Computed values

Calculations on Nb substituting for Si (NbSi) in 4H-silicon carbide (4H, Si(k) site, charge state -1, 2 unpaired electrons, free-carrier scattering neglected, defect concentration 1 × 10²⁰ cm⁻³, directionally averaged) with r2SCAN + T-matrix and Boltzmann transport (remark: this method missed its lab check on dopants that give free carriers; the defect's scattering is probably a little low; leaves out scattering by the defect's spin or reorientation; rough, as its electronic state depends on the k-points) yield a relative lowering of the 300 K lattice thermal conductivity of 62 % and a defect-induced thermal resistivity at 300 K of 3.8 m K/kW.
With HSE06 (partly with r2SCAN force constants) + T-matrix and Boltzmann transport, we obtain for Al substituting for Zn (AlZn) in zinc telluride (ZnTe) [F-43m] (net charge +1 per defect, number density 1 x 10^20/cm^3, scattering by free charge carriers excluded) (remark: the same calculation in r2SCAN missed its lab check on dopants that give free carriers; the defect's scattering is probably a little low) a relative lowering of the 300 K lattice thermal conductivity of 10 % and a defect-induced thermal resistivity at 300 K of 6.4 m K/kW.
With HSE06 (partly with r2SCAN force constants) + T-matrix and Boltzmann transport, we obtain for F substituting for P (FP) in c-boron phosphide (charge state -1, 1 unpaired electron, off-center F, free-carrier scattering neglected, defect concentration 1×10²⁰ cm⁻³) (remark: the same calculation in r2SCAN missed its lab check on dopants that give free carriers; leaves out scattering by the defect's spin or reorientation; from a small supercell, whose images affect the defect strongly) a relative lowering of the 300 K lattice thermal conductivity of 70 % and a defect-induced thermal resistivity at 300 K of 4.3 m K/kW.
With HSE06 (partly with r2SCAN force constants) + T-matrix and Boltzmann transport, we obtain for interstitial C (Cᵢ) in beta-silicon nitride (charge state -2, free-carrier scattering neglected, defect concentration 1 × 10²⁰ cm⁻³, directionally averaged) (remark: the same calculation in r2SCAN missed its lab check on dopants that give free carriers; the defect's scattering is probably a little low; this method makes the pure crystal's conductivity far too high; a defect's relative effect may be much too large) a relative lowering of the 300 K lattice thermal conductivity of 58 %.
With PBEsol (partly with r2SCAN force constants) + T-matrix and Boltzmann transport, we obtain for interstitial P (Pᵢ) in monoclinic gallium(III) oxide (charge state +5, free-carrier scattering neglected, defect concentration 1 × 10²⁰ cm⁻³, directionally averaged) (remark: the same calculation in r2SCAN missed its lab check on dopants that give free carriers; the defect's scattering is probably a little low; probably a little high, from the phonon mesh; rough, as a distortion around the defect is nearly unstable) a relative lowering of the 300 K lattice thermal conductivity of 53 % and a defect-induced thermal resistivity at 300 K of 67 m K/kW.
With r2SCAN + T-matrix and Boltzmann transport, we obtain for Cr substituting for Ga (CrGa) in ZB gallium arsenide (neutral defect with 3 unpaired electrons, concentration 1 × 10²⁰ cm⁻³) (remark: this method missed its lab check; leaves out scattering by the defect's spin or reorientation; rough, as its electronic state depends on the k-points) a relative lowering of the 300 K lattice thermal conductivity of 60 % and a defect-induced thermal resistivity at 300 K of 35 m K/kW.
Calculations on Mo substituting for In (MoIn) in hexagonal indium nitride (charge state +3, free-carrier scattering neglected, defect concentration 1 × 10²⁰ cm⁻³, directionally averaged) with PBEsol (partly with r2SCAN force constants) + T-matrix and Boltzmann transport (remark: the same calculation in r2SCAN missed its lab check on dopants that give free carriers; the defect's scattering is probably a little low; the change in the bonds probably reaches beyond the atoms calculated; from a small supercell, whose images affect the defect strongly; the host's gap nearly or wholly closes in this functional) yield a relative lowering of the 300 K lattice thermal conductivity of 55 % and a defect-induced thermal resistivity at 300 K of 11 m K/kW.